First-principles data

* amorphous oxide of In and Ga in the atomic ratio 3:1, In atom (with a share of the trapped electrons; neighbours O at 2.14, 2.22, 2.24, 2.24 and 2.26 Å; nearest metal Ga at 3.15 Å; 1.98 Å from the defect) at an O vacancy (charge 0; the missing O was bonded to 3 In and 1 Ga; nearest metals Ga at 1.6 Å, In at 2.0 Å, In at 2.3 Å, In at 2.7 Å and Ga at 3.4 Å): r²SCAN (remark: such values missed their lab check, which had only other elements; a learned potential made the glass; it may ionize in a larger cell; the sign means little, as η is near 1) ¹¹⁵In C_Q 87 MHz, EFG asymmetry parameter η 1
* hexagonal gallium(III) nitride, Si substituting for N (Si(N)), charge state q = 0, spin S = 1/2: GGA-PBEsol (remark: from a small supercell, whose images affect the defect strongly) distance between Si and its 4th closest Ga neighbour 2.25 Å, bond-stretching force constant k between Si and its 4th closest Ga atom 9.6 eV/Å²
* hydroxylated α-cristobalite SiO₂(101) (single silanols, 4.9 OH/nm²), band of the umbrella of CH3 bonded to Si (3 modes per cell) at the reacting site before the step O-SiMe3* + ZnEt2 → O-ZnEt* + SiMe3Et (earlier: SiMe3(NMe2) binds at O-H and loses NMe2 as HNMe2), computational cell 1.6 nm² in area: GGA-PBEsol (remark: such values missed their lab check in r2SCAN+rVV10) intensity-weighted average harmonic wavenumber 1216 cm^-1
* sapphire (aluminum oxide), interstitial Rh (Rhᵢ), charge +1, spin 1, about S6 symmetry, nucleus: O with 4 Al at 1.85 to 1.98 Å, 4.66 Å from the atom with the most spin, mean of 6 alike: PBEsol on HSE06 geometries isotropic ¹⁷O hyperfine constant A_iso -1.79 MHz, anisotropic ¹⁷O hyperfine coupling constant b (A∥ = a + 2b) -0.35 MHz, ¹⁷O quadrupole coupling constant 2.20 MHz, N↑ − N↓ in the atom's Voronoi cell 0.004 electrons
* a-Si₃N₄ with NH₂ and NH surface densities of 4.3 and 4.3 nm⁻², band of the Si-N stretch of NH2 bonded to Si (the lower in wavenumber of 2 such; one mode per cell) at the reacting site after the step N-H* + HfCl4 → N-HfCl3* + HCl, computational cell 1.2 nm² in area: rev-vdW-DF2 (remark: one small patch, and a learned potential made the glass; the product may have lower forms) average bond length for the stretching mode 1.745 Å
* monoclinic (P21/c) ZrO₂ with Sc on 6.25% of cation sites and H on 3.12% of anion sites, 0 GPa, Zr₃₀Sc₂O₆₂H₂ quasirandom supercell, single configuration: r²SCAN mean static dielectric constant at fixed strain 19.5, minimum principal static dielectric constant (clamped, constant strain) 16.4, middle principal static relative permittivity at fixed strain 20.4, largest principal static dielectric constant at fixed strain 21.6
* amorphous In-Ga-Zn-O (In:Ga:Zn = 1:3:6), In atom (neighbours O at 2.01, 2.03, 2.07 and 2.11 Å; nearest metal Zn at 2.96 Å), non-defective cell, melt-quench realization 7: r²SCAN ΔSCF (remark: not checked against measurements; a learned potential made the glass) In 3d core-level binding energy shift relative to the In average in the defect-free film 0.34 eV
* Zn2SnO4 (P4122) with F on 3.12% of the O sites (1.5×10²¹ cm⁻³), periodic array of neutral dopants, site beside 3 Zn and 1 Sn, at the undoped r2SCAN lattice, site symmetry 1, no spin-orbit coupling: LAK on r²SCAN geometries (remark: not checked against measurements; another form is close in energy, and other methods may prefer it) energy shift upon doping of the lowest component of the split valence band maximum -0.212 eV, spectral weight of the lowest sublevel of the split valence band edge 8 %, E_v(doped) − E_v(undoped) for the second-lowest sublevel of the split edge -0.032 eV, spectral weight of the second-lowest VBM-derived level 40 %, energy shift with doping of the third-lowest level split from the valence band edge 0.023 eV, spectral weight of the third-lowest VBM-derived level 37 %